Formula, Symmetry, System, Functional, Remark, Result
ordered Ta0.25Nb0.75N, "P3m1, #156", under an applied pressure of 6 GPa, DFT-LDA, -, density of states N(E) averaged over approximately E_F ± 0.2 eV 0.529 states/eV per atom
Pd4Si4SrZr, "P4mm, #99", -, GGA-PBE, -, density of states N(E) averaged over approximately E_F ± 0.2 eV 0.530 states/eV per atom
CGeSnV, "R3m, #160", under an applied pressure of 2 GPa, DFT-LDA, -, density of states N(E) averaged over approximately E_F ± 0.2 eV 0.592 states/eV per atom; mean Fermi velocity ⟨v_F⟩ 5.154 10⁵ m/s
Fe3Ni2Pd, "C2/m, #12", (001)-plane biaxial strain: +2%, GGA-PBEsol, -, density of states N(E) averaged over approximately E_F ± 0.2 eV 0.852 states/eV per atom; spin polarization ratio near the Fermi energy -60.98 %; maximum local spin moment 2.771 μB; strain energy 8.695 meV atom⁻¹; average in-plane stress (tensile positive) 5.931 GPa
TaNbS2Te2, P-6m2, -, optB86b-vdW, -, density of states N(E) averaged over approximately E_F ± 0.2 eV 1.097 states/eV per atom
BiInNi2, "Pmn21, #31", -, r²SCAN, -, density of states N(E) averaged over approximately E_F ± 0.2 eV 0.555 states/eV per atom
Ag, Fm-3m, -, PW91+SOC, -, density of states N(E) averaged over approximately E_F ± 0.2 eV 0.268 states/eV per atom; mean Fermi velocity ⟨v_F⟩ 14.27 10⁵ m/s
fluorite-type cobalt disilicide, -, (111)-plane biaxial strain: -1.5%, GGA-PBEsol, -, density of states N(E) averaged over approximately E_F ± 0.2 eV 0.334 states/eV per atom; mean Fermi velocity ⟨v_F⟩ 7.588 10⁵ m/s; strain energy 6.623 meV atom⁻¹; average in-plane stress (tensile positive) -5.549 GPa
Co6TaW, "P4/mmm, #123", -, GGA-PBE, -, density of states N(E) averaged over approximately E_F ± 0.2 eV 0.898 states/eV per atom
Hf2TiSe6, -, "sheet, +2% uniaxial strain in its plane, at right angles to a shortest lattice vector", DFT-LDA, doubtful, density of states N(E) averaged over approximately E_F ± 0.2 eV 0.116 states/eV per atom
Ti2GaAl, Cmmm, -0.75% uniaxial strain along [010], GGA-PBE, -, "density of states N(E) averaged over approximately E_F ± 0.2 eV 0.858 states/eV per atom; mean Fermi velocity ⟨v_F⟩ 3.216 10⁵ m/s; strain energy 0.429 meV atom⁻¹; σ (uniaxial, tension positive) -0.865 GPa"
AlBNAs, R3m, at 2 GPa, r²SCAN, -, density of states N(E) averaged over approximately E_F ± 0.2 eV 0.141 states/eV per atom
L12-ordered AgCu3, -, (001)-plane biaxial strain: -2%, r²SCAN, -, density of states N(E) averaged over approximately E_F ± 0.2 eV 0.264 states/eV per atom; strain energy 6.113 meV atom⁻¹; average in-plane stress (tensile positive) -3.467 GPa
O6Ti3V, "Pm, #6", "+2% uniaxial deformation along [010], cell otherwise fixed", GGA-PBEsol, -, "density of states N(E) averaged over approximately E_F ± 0.2 eV 0.451 states/eV per atom; spin polarization ratio near the Fermi energy -2.99 %; maximum local spin moment 0.261 μB; strain energy 3.890 meV atom⁻¹; σ (uniaxial, tension positive) 6.233 GPa"
mercury(II) arsenide (Hg3As2), "Pn-3m, #224", -, GGA-PBE, -, density of states N(E) averaged over approximately E_F ± 0.2 eV 0.373 states/eV per atom
AsBrCd2, "R-3m, #166", lattice parameters set to Cd2AsI values, r²SCAN, -, density of states N(E) averaged over approximately E_F ± 0.2 eV 0.195 states/eV per atom; mean Fermi velocity ⟨v_F⟩ 5.136 10⁵ m/s
C5MoSi4, "P3m1, #156", under uniaxial strain of +1.6% in the [11-20] direction, GFN1-xTB (tight binding), -, "density of states N(E) averaged over approximately E_F ± 0.2 eV 0.301 states/eV per atom; strain energy 2.419 meV atom⁻¹; σ (uniaxial, tension positive) 4.311 GPa"
AuLa, "Cmcm, #63", -, GGA-PBEsol, -, density of states N(E) averaged over approximately E_F ± 0.2 eV 0.742 states/eV per atom; mean Fermi velocity ⟨v_F⟩ 4.361 10⁵ m/s
layered perovskite distrontium ruthenate, -, (001)-plane biaxial strain: +0.8%, GGA-PBE, -, density of states N(E) averaged over approximately E_F ± 0.2 eV 0.506 states/eV per atom; spin polarization ratio near the Fermi energy 13.81 %; maximum local spin moment 0.339 μB; strain energy 1.542 meV atom⁻¹; average in-plane stress (tensile positive) 2.062 GPa
rock-salt VN, Fm-3m, -, MS2, -, density of states N(E) averaged over approximately E_F ± 0.2 eV 0.760 states/eV per atom
Pt2GeSi, Pmc21, -, optB88-vdW, -, density of states N(E) averaged over approximately E_F ± 0.2 eV 0.252 states/eV per atom
Ge2PbSi, "P-4m2, #115", "+3% shear, axes [100] and [001]", GGA-PBEsol, -, density of states N(E) averaged over approximately E_F ± 0.2 eV 0.094 states/eV per atom; strain energy 2.584 meV atom⁻¹; shear stress 1.089 GPa
MoPdTe4, "P-3m1, #164", lattice parameters set to PtMoTe4 values, r²SCAN, -, density of states N(E) averaged over approximately E_F ± 0.2 eV 0.579 states/eV per atom
Pb4Pt, "P4/nbm, #125", -, GGA-PBEsol, "doubtful: the k-mesh, or the interpolation on it, may be too coarse", density of states N(E) averaged over approximately E_F ± 0.2 eV 0.502 states/eV per atom